Crystal & Space group & Case & observed & Functional & Remark & Result \\
\hline
bixbyite In2O3 & Ia-3 & Ge on In's site next to N on O's site, charge +1, spin 1/2, on the In site with 6 O at a mean 2.18 Å, about C1 symmetry, nucleus: In with 6 O at 2.12 to 2.29 Å, 4.06 Å from the atom with the most spin & - & DD-PBE0 on HSE06 geometries & this charge is never the stable one & net spin on the atom (in its Voronoi cell) -0.001 electrons \\
beta-Si3N4 & P63/m & Ge on Si's site next to O on N's site, charge 0, spin 1/2, on the N site with 3 Si at a mean 1.73 Å, about Cs symmetry, nucleus: O with 2 Si at 1.64 Å, part of the defect, 3.21 Å from the atom with the most spin & - & r2SCAN on HSE06 geometries & this charge is never the stable one; in a test radical the isotropic part was over 25% off the all-electron value & isotropic ¹⁷O hyperfine coupling a 0.42 MHz; axial ¹⁷O hyperfine coupling b (A∥ = a + 2b) -0.13 MHz \\
amorphous In-Ga-Zn oxide (In:Ga:Zn = 4:2:3) & - & Zn atom (bonded to 4 O at 1.89 to 2.19 Å), defect-free, quenched sample 1 & - & r2SCAN with semicore states & such values missed their lab check; a learned potential made the glass & quadrupole coupling C_Q of ⁶⁷Zn -25.9 MHz \\
the aqueous equilibrium C4H6NO4⁻ ⇌ C4H5NO4²⁻ + H⁺ & - & ligand, in any protonation state: L-aspartate & - & PBE0-D3(BJ)/SMD//B3LYP-D4 with no outer waters and a literature proton hydration energy & the same calculation in ωB97M-V/SMD missed its lab check; the method's mean absolute error on like measurements is 3.8 log units & pKa at 25 °C 14.9 \\
amorphous SiO$_{2}$ with 4.1 OH/nm² & - & reaction O-[C6H12BO2]* + MoO2Cl2 → O-MoOCl2(O[C6H12BO2])* at a full inhibitor layer of pinacolborane (bound by HBpin + H* → BC6H12O2* + H2; 2.8 per nm²), cell footprint 1.45 nm² & - & optB88-vdW//r2SCAN+rVV10 & not checked against measurements; one patch of a glass that a learned potential made; the reference layer relaxed to a lower form; the slab has a lower form & reaction energy (from the separated reactants to the adsorbed products) -0.30 eV \\
c-[C(C(CH$_{2}$)(CH$_{3}$))CHCHC(CH$_{3}$)CHCH]* + O* → c-[C(C(CH)(CH$_{3}$))CHCHC(CH$_{3}$)CHCH]* + OH* on Ru(0001) & - & - & - & r2SCAN+rVV10//rev-vdW-DF2 & the same calculation in rev-vdW-DF2 missed its lab check & activation barrier from the separately adsorbed reactants 1.74 eV \\
MoCl2 & Cmce & - & formation enthalpy = -289 kJ/mol & r2SCAN+rVV10//rev-vdW-DF2 & not checked against measurements & formation energy -1.20 eV/atom \\
HF-induced splitting of GeCl$_{2}$(OH)-OGeH$_{3}$ (GeO$_{2}$ model cluster) at its Ge–O bond under aqueous conditions & - & 1 M etchant, 3 more waters treated explicitly, associative channel & - & ωB97M-V/C-PCM//B3LYP-D4 & this method missed its lab check; the vibrations don't confirm a saddle & Gibbs energy barrier at 25 °C (largest rise from the reactants or any minimum reached first) 36.0 kJ/mol; log10 of the Eyring rate per bond in s⁻¹ (25 °C, 1 mol/L of etchant) 6.5 \\
hydroxylated monoclinic HfO2(-111), with 2.3 terminal OH and 2.3 bridging OH per nm² & - & surface O atom (bonded to H, O and Hf; donating an H bond to F; 0.2 Å below the adsorbate-free surface's top heavy atom) beside reacted XeF2 (split into Xe (on Hf) and 2 × F (on Hf)), coverage 0.76 per nm² & - & r2SCAN on r2SCAN+rVV10 geometries & other products may be lower & Bader charge of O (ground state) -0.73 e \\
Si(NH$_{2}$)$_{2}$(SiH$_{3}$)(NHSiH$_{3}$) + H$_{3}$PO$_{4}$ reaction leading to SiH$_{3}$(NH$_{2}$) + Si(NH$_{2}$)$_{2}$(SiH$_{3}$)(OP(O)(OH)$_{2}$) in an aqueous medium & - & pure water as a continuum only, non-dissociated solutes at 1 mol/L & - & ωB97M-V/C-PCM//B3LYP-D4 & checked against only a few measurements & Gibbs energy of reaction at 25 °C -53.1 kJ/mol \\
Ge-site-doped SiGe (F-43m) with 7.3×10²⁰ Ga atoms per cm³ (3.12% of that sublattice) & - & ordered alloy, periodic dopants in charge state q = 0, undoped lattice parameters from r2SCAN, w/o SOC & - & LAK on r2SCAN geometries & not checked against measurements & band velocity relative to the undoped band's (corrected for the array's band folding, at the Fermi surface) 1; spectral weight kept by the unfolded band (at the Fermi surface) 93 %; share of the band on Ga (at the Fermi surface) 4.5 %; share of the band on the replaced atom before doping (at the Fermi surface) 1.8 % \\
the aqueous cleavage of the Si-Si bond of SiH(OH)2-SiH3 (a cluster model of silicon) by HF2⁻ & - & 3 further explicit waters, etchant at 1 mol/L, associative path & - & ωB97M-V/SMD//B3LYP-D4 & this method missed its lab check & Gibbs energy of the reactant complex relative to the separated reactants (25 °C) 10.7 kJ/mol; Gibbs energy of the first transition state relative to the separated reactants (Si-F forms, 25 °C) 48.5 kJ/mol; Gibbs energy of the first intermediate relative to the separated reactants (adduct, 25 °C) 28.4 kJ/mol; Gibbs energy of the second transition state relative to the separated reactants (Si-Si breaks, 25 °C) 51.4 kJ/mol; Gibbs energy of the second intermediate relative to the separated reactants (with the bond broken and a new group on the center, 25 °C) 28.9 kJ/mol; Gibbs energy of the third transition state relative to the separated reactants (H transfer, 25 °C) 33.7 kJ/mol \\
Ir on Ta's site in amorphous Ta36Si14N50 & - & mean over sites & - & DFT-r2SCAN & a learned potential made the glass & Bader charge of Ir 0.45 e; Bader volume of Ir 14.7 Å³; magnetic moment of Ir 0.0 μB; distance from Ir to its nearest atom 2.08 Å \\
clean Ir(111) & - & Cl atom (bonded to B, and to Ir of the surface; one of 2 alike) of intact adsorbed BCl3, θ = 0.98 nm⁻² & - & PBEsol ΔSCF on r2SCAN+rVV10 geometries & its lab check passed, but had no case like this; at best metastable, as a reacted form is lower & core-level Cl 2p3/2 binding energy (from the Fermi level, calibrated to one measured line) 198.75 eV \\
wurtzite gallium nitride & - & native N interstitial adjacent to a Si dopant on a Ga site, charge 0, Cs symmetry, local vibrational mode: the 6th highest of 11 & - & DFT-r2SCAN & may lie within the host's longitudinal optical band & harmonic wavenumber 761 cm-1; harmonic wavenumber (³⁰Si in place of ²⁸Si at the defect's Si) 756 cm-1; harmonic wavenumber (¹⁵N in place of ¹⁴N at an N 1.79 Å from the defect's Si) 750 cm-1 \\
brookite TiO2 with 5 Sn for Ti in 8 formula units & - & one quasi-random cell, stress-free, space group P1 & - & r2SCAN+rVV10 & not checked against measurements; the brookite cell's phonons weren't tested & shortest lattice constant 5.354 Å; middle lattice constant 5.612 Å; longest lattice constant 9.462 Å; volume per formula unit 35.54 Å³; largest displacement from an ideal site 0.17 Å \\